First-principles data

A carbon atom occupying an oxygen lattice site (C_O) in rutile SnO2 (total magnetic moment 0 μB for q = +6 and 1 μB for q = +5) was studied in HISS (remark: it has rearranged away from the named sites; the same atoms are lower as another defect; one charge is never the lowest (negative U); an unsure charge correction; from an extrapolated curve; such values missed their lab check), where its Franck–Condon energy E_FC in final charge state +5, from the ground-state geometry of initial charge state +6 equals 0.88 eV and its Huang–Rhys factor on the q = +5 potential energy surface, starting from the q = +6 structure equals 31.

HCOOH* → HCOO* + H* on Mo(110) precovered with 6.2 O/nm² (in-plane cell area 1.12 nm²) was studied in harmonic transition-state theory on r2SCAN+rVV10//rev-vdW-DF2 (remark: the same calculation in rev-vdW-DF2 missed its lab check on clean surfaces' barriers; the barrier may be too high, as the path starts above the reactants' lowest state), where its log10 of the rate constant of the forward reaction in s⁻¹ at 200 °C equals 8.5, its log10 of the rate constant of the forward reaction in s⁻¹ at 300 °C equals 9.5 and its log10 of the rate constant of the forward reaction in s⁻¹ at 400 °C equals 10.3.

Within rev-vdW-DF2//r2SCAN+rVV10, the reaction O-H* + VOCl3 → O-VOCl2* + HCl (first ligand exchange) on hydroxylated α-Al2O3(0001) surface (15.3 bridging OH nm⁻²) (A = 1.37 nm² per surface cell) (remark: r2SCAN+rVV10 missed its lab check on barriers; a higher saddle may lie on the way; the path ends above the lowest product, and the step's own rise may be far lower; the saddle covers only a later part of the step) is found to have an overall activation energy, largest rise from any state to a later one, with desorption included of 0.57 eV.

Within HSE06, the calcium–lithium complex (Ca_Ga–Li_i) in wurtzite GaN (charge +1, spin 1/2, about Cs symmetry, nucleus: Ga with 4 N at 1.92 to 1.96 Å, 1.96 Å from the atom with the most spin, mean of 2 alike) (remark: the isotropic part lacks core polarization) is found to have an A_iso(⁶⁹Ga) of -90.4 MHz and a dipolar hyperfine coupling T(⁶⁹Ga) (A∥ = A_iso + 2T) of -1.41 MHz.

Within r2SCAN+rVV10, polar orthorhombic (Pca21) Hf0.5Zr0.5O2 with Ba on 3.12% of the cation sites and compensating vacancies on 1.56% of the O sites ((111) film at 0% biaxial strain, one quasi-random Zr16Hf15BaO63 cell, uniform polarization reversal through the tetragonal structure) (remark: not checked against measurements) is found to have a switching barrier E_b of 69.3 meV per formula unit, a ΔE between final and initial polarization states, E_final − E_initial, with dopants kept on their original sites of 53.8 meV per formula unit, a switched charge density along c divided by two (P_s) of 47.9 μC/cm2 and a spontaneous polarization along the film normal of 27.9 μC/cm2.

Within r2SCAN+rVV10 on rev-vdW-DF2 geometries, an ordered monolayer of the phosphonic acid C12H27O3P (R-PO(OH)2 → RPO3H* + H*, R = dodecyl, H* on a surface anion) on pristine (110) surface of rutile GeO2 (molecular coverage 4.2 nm⁻², 3 per periodic cell) (remark: this kind of calculation missed its lab check; sensitive to the slab's thickness; such changes were mostly too negative; not every molecule is bonded to the surface; a proton has passed between the heads, so the equation gives their average form) is found to have a work function shift ΔΦ on coating (vacuum-level step, excluding band bending) of -2.08 eV.

The lithium–vacancy complex (Li_Mg–V_Mg) in rock-salt MgO (charge -1, spin 1, about C2v symmetry, nucleus: O with 5 Mg at 2.02 to 2.07 Å, 3.06 Å from the atom with the most spin, mean of 2 alike) was studied in PBEsol on HSE06 geometries, where its ¹⁷O Fermi contact term equals -2.46 MHz, its anisotropic part b of the ¹⁷O hyperfine interaction (A∥ = a_iso + 2b) equals -6.93 MHz, its ¹⁷O NQCC equals 1.08 MHz and its net unpaired spin inside the atomic Voronoi polyhedron equals 0.107 electrons.

Within optB86b-vdW on r2SCAN geometries, a calcium atom occupying a nickel lattice site (Ca_Ni) in NiSi [Pnma] (remark: not checked against measurements) is found to have a solution energy of Ca relative to bulk Ca and bulk Ni of 3.98 eV.

Within RPBE//rev-vdW-DF2, the reaction 3/2 Al(C2H5)3(g) + IrCl(CO)3(g) → IrAl(s) + 1/2 Al(C2H5)Cl2(g) + 2 C2H4(g) + 2 C2H6(g) + 3 CO(g) (remark: this method missed its lab check, putting depositions too far uphill) is found to have a ZPE-uncorrected reaction energy (electronic energies only) of -0.99 eV, a reaction Gibbs energy at 200 °C with all gaseous species at partial pressures of 1 bar of -4.27 eV, a reaction Gibbs energy at 300 °C with all gaseous species at partial pressures of 1 bar of -4.90 eV and a reaction Gibbs energy at 400 °C with all gaseous species at partial pressures of 1 bar of -5.52 eV.

Within ωB97M-V//ωB97X-D3(BJ), the gas-phase dissociative electron attachment e⁻ + MgCp(NEt2) → Mg(NEt2)⁻ + Cp (remark: not checked against measurements) is found to have a minimum energy thermochemically required for the reaction at 0 K of 2.60 eV.

Within LAK on r2SCAN+rVV10 geometries, MoTe2 (2H polytype, P63/mmc) containing 5.4×10²⁰ Sb atoms per cm³ on 2.08% of its Te lattice sites (non-SOC calculation, bulk layered phase, ordered array of charge-neutral dopants, undoped lattice constants from r2SCAN+rVV10) (remark: not checked against measurements; the sampled k-points may miss some valleys) is found to have an ε_v − ε_F for the undoped host with a jellium background at matched hole concentration of 0.121 eV.

Within LAK on r2SCAN geometries, a Zn atom (bonded to 4 O; 3.97 Å from the defect) at interstitial H (charge -1; as H on metal; nearest metals Zn at 1.7 Å, Zn at 1.7 Å, Zn at 1.9 Å, Zn at 3.1 Å and Zn at 3.2 Å) in a-In-Zn-O (cation ratio In:Zn = 1:5) (remark: such values missed their lab check; a learned potential made the glass; usually not the lowest form at this charge) is found to have a nuclear quadrupole coupling constant C_Q of ⁶⁷Zn of 21.0 MHz.

Within LDA, AlN (wurtzite), Ca content 16.7% and Si content 16.7% of cation sites (uniform switching path through layered-hexagonal, (0001) film, ε_biax = +2%, one quasirandom Al32Ca8Si8N48 cell) (remark: the same calculation in r2SCAN+rVV10 missed its lab check; real films switch at far lower fields) is found to have a theoretical intrinsic coercivity from the steepest slope of the polarization-reversal path, forward of 31.4 MV/cm and an intrinsic switching field from the maximum slope of the energy path, backward of 31.9 MV/cm.

Interstitial N in IrO2 [P42/mnm] (most stable site, N takes a site of O and pushes that atom out, N next to 1 O, host O displaced off the lattice sites, N taken from NH3 with release of H2) was studied in RPBE on rescaled r2SCAN geometries (remark: not checked against measurements), where its solution energy E_sol excluding zero-point energy equals 5.00 eV and its solution energy with zero-point vibrational energy (ZPVE) evaluated at the r2SCAN level equals 4.63 eV.

a single Ag adatom on monolayer h-BN under 3% of biaxial tension was studied in GGA-PBEsol (remark: the same calculation in r2SCAN+rVV10 missed its lab check on metal adatoms), where its E_b of the adatom relative to the free atom (negative = bound) equals -0.178 eV.

Within r2SCAN+rVV10, the band of the Ti-O stretch of O bonded to Mo and Ti (mixed with the Mo-O stretch of O bonded to Mo and Ti; the higher in wavenumber of 2 such; one mode per cell) at the reacting site after the step MoO2Cl2 → MoO2Cl* + Cl* on clean TiN(100) (in-plane cell area of 1.2 nm²) (remark: not checked against measurements; the product may have lower forms) is found to have an infrared intensity per cell for polarization perpendicular to the surface of 7.4 km/mol.

Within r2SCAN on HSE06 geometries, the tantalum–vacancy complex (Ta_Zr–V_O) in m-ZrO2 (charge 0, spin 1/2, on the O site with 4 Zr at a mean 2.21 Å, about C1 symmetry, nucleus: Zr with 6 O at 2.08 to 2.22 Å, 3.34 Å from the atom with the most spin) (remark: not checked against measurements) is found to have a ⁹¹Zr quadrupole coupling constant C_Q of -42.6 MHz.

Within r2SCAN ΔSCF, a Zn atom (with a share of the trapped electrons; neighbours O at 1.94, 2.00 and 2.21 Å; nearest metal Zn at 2.48 Å; 2.31 Å from the defect) at interstitial H (charge -1; as a hydroxyl; nearest metals Zn at 2.3 Å, Zn at 2.4 Å, Zn at 2.6 Å, Zn at 2.7 Å and Ga at 3.0 Å) in a-Ga-Zn-O (cation ratio Ga:Zn = 1:2) (remark: not checked against measurements; a learned potential made the glass; metals trap two of the electrons, and in HSE06 such forms are almost never as stable as charge +1; includes a lasting rearrangement of the glass; without the cell's charged background, about 0.2 eV higher per unit of positive charge) is found to have a Zn 2p core-level shift (CLS) from the mean Zn binding energy in the pristine film of -0.32 eV.

antipolar orthorhombic (Pbca) Hf0.5Zr0.5O2 doped with 6.25 cat.% K, charge-compensated by oxygen vacancies on 4.69% of the O sites (fully relaxed Hf15Zr15K2O61 supercell, one special quasi-random structure) was studied in r2SCAN+rVV10 (remark: not checked against measurements), where its shortest pseudocubic lattice parameter equals 5.001 Å, its intermediate edge length of the pseudocubic cell equals 5.130 Å and its largest of the three pseudocubic cell lengths equals 5.258 Å.

Within HSE06 on r2SCAN geometries, an In atom (bonded to 6 O; 2.94 Å from the defect) at an O vacancy holding two H (charge +2; as one H on metal and a hydroxyl; the missing O was bonded to 4 In; nearest metals In at 2.2 Å, In at 2.2 Å, In at 2.2 Å, In at 2.7 Å and In at 3.8 Å) in a-In-Ga-O (cation ratio In:Ga = 3:1) (remark: such values missed their lab check, which had only other elements; a learned potential made the glass) is found to have a ¹¹⁵In quadrupole coupling C_Q (eQV_zz/h) of 175 MHz.

the reactant complex (RC) for the ligand-exchange reaction HfH2(CH3O)2 + AlH3 → HfH3(CH3O) + AlH2(CH3O) in the gas phase (spin singlet) was studied in ωB97X-D3(BJ), where its distance between the Al and O atoms that become bonded in the reaction equals 4.06 Å and its Mayer bond order of the new Al–O bond made by the reaction equals 0.00.

Within HSE06 on r2SCAN geometries, an O atom (bonded to 3 Ga; to 1 In and 3 Ga without the defect; 2.68 Å from the defect) at interstitial H (charge -1; as a hydroxyl; nearest metals In at 2.6 Å, In at 2.7 Å, In at 2.7 Å, In at 2.7 Å and In at 2.7 Å) in amorphous In-Ga-Zn oxide (In:Ga:Zn = 4:1:1) (remark: such values missed their lab check; a learned potential made the glass; the structure isn't a minimum in HSE06; it may ionize in a larger cell; metals trap two of the electrons, and in HSE06 such forms are almost never as stable as charge +1) is found to have a C_Q(¹⁷O) of 4.41 MHz.

Within optB86b-vdW, H-MoTe2 (one layer) on a polar CuBiP2S6 monolayer substrate (√3×√3 on 1×1 cells, rotated by 30°, the polar layer strained to fit, the polar layer's dipole towards H-MoTe2, which lies on its side with the Cu) (remark: not checked against measurements) is found to have a voltage of the top-side vacuum with respect to the bottom-side vacuum of 0.337 V.

The hydrogen–hydrogen complex (H_i–H_i) in CuAu-type InGaAs2 (In and Ga in alternate (001) planes (the real alloy is mostly random), charge 0, Cs symmetry, local vibrational mode: the 2nd highest of 4, mainly a rattling of the whole H2 molecule) was studied in r²SCAN (remark: less sure, as it changed much with one k-point), where its proportion of the vibrational mode's kinetic energy carried by one atom of the defect's hydrogen pair equals 0.50, its E_kin(atom)/E_kin(mode) for the other of the two H atoms in the defect equals 0.49 and its angle of the mode eigenvector to the crystallographic c axis at one of the defect's two hydrogen atoms equals 72 deg.